First-principles data

Q: What does GGA-PBEsol give for NaZrPO5 (space group C2/c) (remark: doubtful)?
A: The orientationally averaged effective hole mass (harmonic average) is 0.845 m_0.

Q: What does GGA-PBEsol give for KBa2O6I (space group R-3) (-0.8% uniaxial strain along [11-20]) (remark: doubtful: the cells may differ in a second way, such as a distortion that only some of them made, so their differences needn't come from the stated change)?
A: The orientationally averaged effective hole mass (harmonic average) is 2.097 m_0, the total energy per atom referenced to zero strain is -0.071 meV per atom and the uniaxial stress σ (positive in tension) is 0.098 GPa.

Q: What does GGA-PBEsol give for titanite-type CaGe2O5 (space group C2/c) (+2.4% biaxial strain in the (100) plane) (remark: doubtful)?
A: The orientationally averaged effective hole mass (harmonic average) is 2.461 m_0.

Q: What does GLLB-SC give for C4H5IN2O (space group P-1) (at 4 GPa)?
A: The orientationally averaged effective hole mass (harmonic average) is 2.592 m_0.

Q: What does PBEsol+SOC give for the lead tin magnesium selenide PbSnMgSe3 (space group I4mm) (remark: doubtful: the gap is so narrow that the bands may be inverted)?
A: The orientationally averaged effective hole mass (harmonic average) is 0.124 m_0.

Task: estimate the r2SCAN+rVV10 result for Pb2CdZnO2S2 (space group P3m1) (remark: doubtful).
Answer: orientationally averaged effective hole mass (harmonic average) 1.188 m_0

Task: estimate the rVV10 result for Cd3Be5S4Se4 (space group P3m1) (at 16 GPa).
Answer: orientationally averaged effective hole mass (harmonic average) 0.284 m_0

Q: What does r²SCAN give for KTlAu2I4 (space group I222)?
A: The orientationally averaged effective hole mass (harmonic average) is 1.911 m_0.

Q: What does mBJ give for GeSi2O6 (space group C222) (+1.6% biaxial strain in the (001) plane, other dimensions held) (remark: doubtful)?
A: The orientationally averaged effective hole mass (harmonic average) is 4.227 m_0.

Task: estimate the optB88-vdW result for the tantalum niobium oxide Ta3NbO10 (space group Cm) (at 4 GPa) (remark: doubtful).
Answer: orientationally averaged effective hole mass (harmonic average) 2.132 m_0

Task: estimate the r²SCAN result for Ca2YSbO6 (space group Fm-3m) (remark: doubtful).
Answer: orientationally averaged effective hole mass (harmonic average) 1.348 m_0

Q: What does LAK give for the magnesium lead zinc telluride MgPbZn2Te4 (space group Amm2)?
A: The orientationally averaged effective hole mass (harmonic average) is 0.491 m_0.

Q: What does GGA-PBEsol give for Ga7P5As2 (space group I-4m2)?
A: The orientationally averaged effective hole mass (harmonic average) is 0.189 m_0.

Q: What does r2SCAN+rVV10 give for SnGeSSe (space group Pm) (+1.5% shear strain between [100] and [001])?
A: The orientationally averaged effective hole mass (harmonic average) is 0.774 m_0, the total energy per atom referenced to zero strain is 0.395 meV per atom and the shear stress τ is 0.333 GPa.

Q: What does r2SCAN+D3(BJ) give for trigonal Se (+3% shear strain between [11-20] and [0001]) (remark: doubtful: it relaxed to a cell whose proportions differ from the given one's by over 8%)?
A: The orientationally averaged effective hole mass (harmonic average) is 0.338 m_0, the median optical transition energy is 3.390 eV, the total energy per atom referenced to zero strain is 1.675 meV per atom and the shear stress τ is 0.656 GPa.
In the lab, unstrained Se (trigonal, P3121) shows a hole mass of 1.4 m_e (density-of-states).

Task: estimate the WC result for SnCd3S4 (space group Pm).
Answer: orientationally averaged effective hole mass (harmonic average) 0.875 m_0